With HSE06, we obtain for the (100) surface of Hf4AlP (I422) (6.5 Å film) a calculated electronic band gap of 0.00 eV.

With LDA, we obtain for the (100) orthorhombic GeOZr₃ surface (Cmcm) (7.0 Å thick) a vacuum work function of 3.44 eV.

With HSE06, we obtain for hexagonal CuGeTi (P6₃mc) (remark: doubtful: it includes the strain energy of another functional's geometry) a heat of formation of -0.43 eV per atom.

Calculations on cubic Mo₁₃Nb₃ (Pm3̄m) with PBEsol (remark: doubtful) yield a density of electronic states g(E) within roughly 0.4 eV on either side of the Fermi level of 0.496 states/eV per atom.

Calculations on orthorhombic CoGe₄HfPd₅ (Amm2) with r2SCAN yield a mean atomic volume of 15.4 Å³ per atom.

With HSE06, we obtain for a Ge-for-Bi substitution in monoclinic Ba₂Bi₂O₂Se₃ (C2/m) (1 of 6 replaced) (remark: doubtful: it includes the strain energy of another functional's geometry) an energy of substitution of 0.90 eV.

With r2SCAN-L, we obtain for zircon-type holmium vanadate a largest local magnetic moment (spin contribution) of 3.830 μB.

With HSE06, we obtain for K substituting for La (7-fold site) in La4Ni3Pb4 (R3) (1 in 12) a density of electronic states g(E) within roughly 0.4 eV on either side of the Fermi level of 0.473 states/eV per atom.

With HISS, we obtain for Pd substituting for Pt in Pt2Ag (I4/mmm) (1 in 18) a density of electronic states g(E) within roughly 0.4 eV on either side of the Fermi level of 0.657 states/eV per atom.

Calculations on the (001) orthorhombic calcium dioxide surface (Immm) (11.4 Å thick) with HSEsol yield an E_vac − E_VBM of 4.85 eV.

With r2SCAN+SOC, we obtain for Nb4GaTe6Se2 (Imm2) a density of electronic states g(E) within roughly 0.4 eV on either side of the Fermi level of 0.416 states/eV per atom.

Calculations on rhombohedral BaSb₂Sn₄ (R3̄m) with r2SCAN (remark: doubtful) yield a density of electronic states g(E) within roughly 0.4 eV on either side of the Fermi level of 0.431 states/eV per atom.

Calculations on the (100) surface of RuIn3 (Pnma) (10.9 Å film) with PBEsol yield a surface energy σ of 1.39 J/m².

With mBEEF, we obtain for a Ga-for-Si substitution (6-fold site) in trigonal C₂MoSiTi₂ (P3m1) (1 of 8 replaced) (remark: doubtful: it includes the strain energy of another functional's geometry) an energy of substitution of -0.24 eV.

With PBEsol, we obtain for the (100) surface of Ta5Au (Cmmm) (5.1 Å film) a vacuum work function of 4.09 eV.

With r2SCAN, we obtain for hexagonal As₂MnY₆ (P6̄2m) a mean atomic volume of 25.8 Å³ per atom.